HfZrO4 in Pc, Rh on Hf's site, polar orthorhombic phase, Hf and Zr in alternate (001) planes, charge -3, atom: Zr with 7 O at 2.07 to 2.32 Å and 1 Rh at 2.74 Å, 2.7 Å from the defect; PBEsol ΔSCF on r2SCAN geometries (remark: such values missed their lab check, which had only other elements); core-level Zr 3d binding-energy shift (relative to the perfect crystal): -0.82 eV
Al-doped rutile TiO2 with 1 Al replacing Ti and 1 interstitial H per 8 formula units, lowest-energy configuration sampled, (110) thin film at -2% biaxial epitaxial strain, space group P1, axes referred to ideal rutile with a ≤ b; r2SCAN+rVV10 (remark: this method missed its lab check; the cell is polar, so this may be a frozen ferroelectric's response; r2SCAN+rVV10 missed a lab check of how strain shifts anatase's soft mode; undoped rutile TiO2 comes out much too soft); soft-mode frequency along a: 163 cm-1; soft-mode frequency along b: 86 cm-1; soft-mode frequency along c: 178 cm-1; soft-mode share of the ionic permittivity along a: 0.14; soft-mode share of the ionic permittivity along b: 0.10; soft-mode share of the ionic permittivity along c: 0.11
NiCl2 surface with (10-14) orientation, reaction Ni(SMe2)2* + 2 Cl* → Ni vacancy + NiCl2(SMe2)2(g) at a top Ni atom (originally bonded to 5 Cl), A = 1.44 nm² per surface cell; RPBE//r2SCAN+rVV10 (remark: not checked against measurements; another spin state is close in energy); desorption energy of the etch product: 0.27 eV
C in Fd-3m, N on C's site next to interstitial H, charge +1, spin 1/2, about C3v symmetry, nucleus: C with 4 C at 1.52 to 1.55 Å, 2.27 Å from the atom with the most spin, mean of 3 alike; hybrid DFT (HSE06); isotropic ¹³C hyperfine coupling a: 26.1 MHz; axial ¹³C hyperfine coupling b (A∥ = a + 2b): 4.46 MHz; net spin on the atom (in its Voronoi cell): 0.034 electrons; net s spin on the atom (in its PAW sphere): 0.004 electrons; net p spin on the atom (in its PAW sphere): 0.020 electrons
tetragonal (P42/nmc) phase of HfO2 doped with Dy on 12.5% of cation sites, with 3.12% of the O sites vacant for charge compensation, fully relaxed, single Hf28Dy4O62 SQS; r2SCAN+rVV10 (remark: the tetragonal cell is distorted, and is tetragonal only on average; the cell is held, and may deform if free); mean Born effective charge of Dy: 3.99 e; mean Born effective charge of Hf: 5.20 e; mean Born effective charge of O: -2.61 e
gaseous SiHFCl2⁻, doublet, anion of: dichlorofluorosilane; ωB97X-D3(BJ); Hirshfeld charge on the Si atom: 0.14 e; Hirshfeld charge on the H atom: -0.11 e; Hirshfeld charge on the F atom: -0.26 e; Hirshfeld charge on each Cl atom: -0.39 e; Hirshfeld spin population on the Si atom: 0.60; Hirshfeld spin population on the H atom: 0.04
fluorine-passivated wurtzite ZnO(10-10) with 11.9 fluorine atoms per nm², ligand transfer F* + SiBr4 → Br* + SiFBr3, which hands Br to a top Zn atom (originally bonded to 4 F and 1 O), A = 1.34 nm² per surface cell; r2SCAN+rVV10 (remark: the surface is metastable, as it has a lower form); zero-point correction to the activation barrier (from the adsorbed state): 0.01 eV; zero-point correction to the transition-state energy (relative to the separated reactants): 0.01 eV; zero-point correction to the adsorption energy before reaction: 0.01 eV; zero-point correction to the reaction energy (from the separated reactants to the separated products): 0.01 eV
β-Si3N4 in P63/m, vacancy of Si, charge -1, spin 1/2, about C1 symmetry, nucleus: N with 2 Si at 1.63 Å, 3.18 Å from the atom with the most spin; r2SCAN on HSE06 geometries; quadrupole coupling eQVzz/h of ¹⁴N: 0.76 MHz; net spin on the atom (in its Voronoi cell): 0.049 electrons
CHCHC* → CCHC* + H* on Rh(111) precovered with 4.0 C/nm², lateral cell area: 1.01 nm²; rev-vdW-DF2 (remark: not checked against measurements; the layer rearranges into a higher form than its reference, and a lower one may exist); reaction energy (each species adsorbed separately): 0.29 eV
ruthenium aluminide in Pm-3m, Zn replacing Al (ZnAl), rich limits from the elemental reference phases or the onset of spontaneous vacancy formation, neglecting secondary compound phases; optB86b-vdW on r2SCAN geometries (remark: not checked against measurements); solution energy (Ru-rich, Zn from bulk Zn): 0.37 eV; solution energy (Al-rich, Zn from bulk Zn): 1.63 eV
thermal ALD of Ru on Ru(0001) from Ru(MeCp)2, then O3, doses: 10 Pa for 2 s then 100 Pa for 10 s, with 5 s purges; a mean-field microkinetic model on r2SCAN+rVV10//rev-vdW-DF2 (worse than guessing on published processes) (remark: this model missed its lab check; the model has no sink for the precursor's carbon, so any that stays limits growth); lowest temperature of the ALD window (scanned from 50 to 400 °C): 350 °C
reactant complex (RC) for the ligand-exchange reaction Al(CH3)2Cl + Zn(C2H5)2 → Al(C2H5)(CH3)Cl + Zn(C2H5)(CH3) in the gas phase, singlet spin state; ωB97X-D3(BJ); Zn-C distance (bond that the reaction forms): 2.92 Å; Zn-C Mayer bond order (bond that the reaction forms): 0.04
H-covered Si(001)-2×1, reaction SiHCl3(g) + H* → SiHCl2* + HCl(g) (exchange with a surface group; the two bonds swap partners) at a surface Si atom, 2.36 nm² cell; transition-state theory on r2SCAN+rVV10 (remark: not checked against measurements); log10 of the rate of crossing the barrier in s⁻¹ (from the gas at 1 Torr, per free site, 400 °C): -10.6; log10 of the rate of crossing the barrier in s⁻¹ (from the gas at 1 Torr, per free site, 600 °C): -7.6; log10 of the rate of crossing the barrier in s⁻¹ (from the gas at 1 Torr, per free site, 800 °C): -5.7; log10 of the rate of crossing the barrier in s⁻¹ (from the gas at 1 Torr, per free site, 1000 °C): -4.4; log10 of the rate constant of crossing the barrier in s⁻¹ (from the adsorbed state, 400 °C): -1.4; log10 of the rate constant of crossing the barrier in s⁻¹ (from the adsorbed state, 600 °C): 1.9
monoclinic zirconium oxide in P21/c, F interstitial (F(i)), total magnetization (μB): 1 for q = 0, 0 for q = -1, metastable minimum for q = -1; DFT (r2SCAN) (remark: such energies were too low in their lab check); vertical emission energy if radiative (electron capture at charge 0): 1.50 eV
HfO2:Y,Gd (P21/c monoclinic), Y on 6.25% and Gd on 6.25% of cation sites, compensating vacancies on 3.12% of O sites, fully relaxed, single Hf28Y2Gd2O62 SQS; r2SCAN+rVV10; effective coordination number of Y: 6.7; mean bond length of Y: 2.274 Å; effective coordination number of Hf: 6.5; mean bond length of Hf: 2.120 Å; effective coordination number of Gd: 6.5; mean bond length of Gd: 2.307 Å
Nb in Im-3m, Nb migration by the vacancy mechanism, path: a nearest-neighbour hop; RPBE (remark: an unconfirmed saddle; the same calculation in PBEsol missed its lab check); migration volume (positive if pressure raises the barrier): 0.0 Å³; slope of the migration barrier with tensile biaxial strain in the (110) plane (minimum over orientations): -71 meV/%; slope of the migration barrier with tensile biaxial strain in the (110) plane (maximum over orientations): 70 meV/%; slope of the migration barrier with tensile strain under uniaxial stress along [100]: 0 meV/%
single F-for-O substitution in an amorphous oxide with cation composition In:Ga:Zn = 1:1:2, O site originally coordinated by two Ga (1.84, 1.88 Å) and one Zn (1.97 Å), Fermi level at the CBM, referenced to ½F2 and ½O2; HSE06 (relaxed in HSE06) (remark: a learned potential made the glass; not checked against measurements; one site in one model); formation energy (charge -1): 0.99 eV
Sn_Zn-H complex near the a-Al2O3/a-InGaZn4O7 interface, a-InGaZn4O7 side of interface 1, d = 0.3 Å; TASK (remark: one site in one model; the glass itself may hold the carrier; its depth differs with its charge; the same calculation in HSE06 missed its lab check); transition level above valence band of amorphous InGaZn4O7 (+3/+1): 1.37 eV
gaseous CH3NCHCH3; ωB97M-V//ωB97X-D3(BJ) (remark: not checked against measurements); adiabatic ionization energy: 8.68 eV
TiAl in P4/mmm, P trapped at a vacancy of Ti; RPBE on rescaled r2SCAN geometries (remark: not checked against measurements; run without spin, though r2SCAN would give the crystal moments); log10 of the vacancies per host atom needed to trap half of the P (100 °C): -42.2; log10 of the vacancies per host atom needed to trap half of the P (400 °C): -24.4; log10 of the vacancies per host atom needed to trap half of the P (800 °C): -16.1
RhAl in Pm-3m, randomly placed Al atoms on Rh sites, 11.8 per 100 lattice sites, or 24% of the Rh sites; r2SCAN on PBEsol geometries (remark: a cell changed shape, which a film might not allow); rough share of the projected density of states at the Fermi level (on Rh): 89 %; rough share of the projected density of states at the Fermi level (on Al): 11 %
FeSi-type ruthenium monosilicide in P213, Al interstitial (Al(i)); hybrid DFT (HSE06) (remark: an unsure finite-size correction; a lower state may be missing; spin-orbit coupling matters here, and is left out; a less sure level; a level near a band edge may be too shallow; this method missed its lab check); transition level above valence band (+3/+2): 0.31 eV; transition level below conduction band (+3/+2): 0.44 eV; transition level above valence band (+2/+1): 0.73 eV; transition level below conduction band (+2/+1): 0.02 eV
Mo(110) slab with a p(2×1) array of O adatoms in threefold-coordinated hollows (½ monolayer), surface Mo atom (bonded to H, O and 10 Mo; 1.1 Å below the adsorbate-free surface's top heavy atom) beside reacted GeH4 (split into GeH3 (on Mo) and H (on Mo)), surface concentration Γ = 0.89 nm⁻²; r2SCAN on r2SCAN+rVV10 geometries (remark: other products may be lower); Bader charge of Mo (ground state): 0.52 e; Bader charge of Mo (with the core hole, counting its charge): 0.07 e
AlCl3 in solid form, layer structure, SG C2/m, 2 f.u./primitive cell; r2SCAN-D4//rev-vdW-DF2 (remark: the same calculation in rev-vdW-DF2 missed its lab check on differences between like compounds; melting and decomposition are ignored); log10 of the vapor pressure in Pa (25 °C): -1.6; log10 of the vapor pressure in Pa (100 °C): 2.4; log10 of the vapor pressure in Pa (150 °C): 4.3; log10 of the vapor pressure in Pa (200 °C): 5.7; sublimation temperature at a vapor pressure of 1 Torr: 367 K